Compound & Symmetry & Case & Functional & Remark & Surface energy [J/m2] \\
\hline
NiAuSn2 & Pmmn & (100) surface, 7.7 Å film & SevenNet-l3i5 (machine-learned potential) & - & 0.55 \\
Ru4RhAl5 & P4/m & (101) surface, 10.8 Å film & SevenNet-l3i5 (machine-learned potential) & - & 2.52 \\
chromium silver sulfide (Cr$_2$AgS$_4$) & C2/m, No. 12 & (001) surface, slab thickness = 15.8 Å & HSE06 hybrid DFT & doubtful: it includes the strain energy of another functional's geometry & 1.04 \\
YZr4Ru5 & P4/mmm & (110) surface, 9.2 Å film & HSE06 hybrid DFT & doubtful: it includes the strain energy of another functional's geometry & 2.37 \\
Mg-Mn-Ni compound Mg$_2$MnNi$_3$ & P6$_3$/mmc, No. 194 & (10-10) surface, slab thickness = 8.4 Å & HISS & doubtful: it includes the strain energy of another functional's geometry & 1.13 \\
Mg-Hf-Ni-Zn compound MgHfNiZn & F-43m, No. 216 & (110) surface, slab thickness = 11.1 Å & SCAN+rVV10 & doubtful: it includes the strain energy of another functional's geometry & 1.79 \\
Ta-Co-Al compound TaCo$_4$Al$_5$ & P4/mmm, No. 123 & (110) surface, slab thickness = 6.0 Å & PET-OMat-S (machine-learned potential) & - & 2.07 \\
ordered Mg$_{0.25}$Cd$_{0.5}$Hg$_{0.25}$Te(11-20) & P3m1, No. 156 & slab thickness = 11.5 Å & r2SCAN meta-GGA & - & 0.23 \\
Hf-Al compound Hf$_2$Al & I4/mcm, No. 140 & (100) surface, slab thickness = 10.1 Å & BLYP & doubtful: it includes the strain energy of another functional's geometry & 1.66 \\
zirconium nitride (Zr$_4$N$_5$) & C2/m, No. 12 & (001) surface, slab thickness = 6.8 Å & HSE06 hybrid DFT & doubtful: it includes the strain energy of another functional's geometry & 1.35 \\
TaPd6Cu5 & Cmmm & (010) surface, 17.6 Å film & PET-OMAD-S (machine-learned potential) & - & 1.67 \\
ordered Rb$_{0.5}$K$_{0.5}$SbS$_2$(100) & C2, No. 5 & slab thickness = 19.0 Å & DFT (PBEsol) & - & 0.23 \\
Ba3GeO & Pnma & (100) surface, 11.3 Å film & r2SCAN+rVV10 & - & 0.58 \\
ordered PbS$_{0.25}$Se$_{0.75}$(010) & C2/m, No. 12 & slab thickness = 10.7 Å & DFT-LDA & doubtful: it includes the strain energy of another functional's geometry & 0.55 \\
strontium ruthenium germanide (SrRu$_2$Ge$_2$) & I4/mmm, No. 139 & (100) surface, slab thickness = 4.3 Å & DFT (PBEsol) & - & 1.71 \\
TaCoCuAl & F-43m & (110) surface, 4.2 Å film & r2SCAN+rVV10 & - & 2.44 \\
ordered K$_{0.4}$Li$_{0.6}$Br(010) & C2/m, No. 12 & slab thickness = 4.2 Å & r2SCAN+D4 & - & 0.23 \\
potassium scandium sulfide (KScS$_2$) & R-3m, No. 166 & (11-20) surface, slab thickness = 3.8 Å & PET-OMAD-S+D3(BJ) (machine-learned potential) & - & 0.70 \\
ordered Ba$_{0.5}$Sr$_{0.5}$Te(110) & P4/mmm, No. 123 & slab thickness = 17.0 Å & DFT (PBEsol) & - & 0.29 \\
VAu3 & P4/nmm & (100) surface, 4.7 Å film & r2SCAN meta-GGA & - & 1.23 \\
iron phosphide (FeP$_4$) & C222$_1$, No. 20 & (110) surface, slab thickness = 8.9 Å & HSE06 hybrid DFT & doubtful: it includes the strain energy of another functional's geometry & 1.37 \\
AgSbSe(010) & Pnma, No. 62 & slab thickness = 10.7 Å & HSE06 hybrid DFT & doubtful: it includes the strain energy of another functional's geometry & 0.40 \\
platinum copper antimonide (Pt$_6$Cu$_5$Sb) & Immm, No. 71 & (001) surface, slab thickness = 17.8 Å & r2SCAN+SOC & doubtful: it includes the strain energy of another functional's geometry & 2.08 \\
ordered GeS$_{0.5}$Te$_{0.5}$(110) & P2$_1$/m, No. 11 & slab thickness = 16.4 Å & r2SCAN meta-GGA & - & 0.22 \\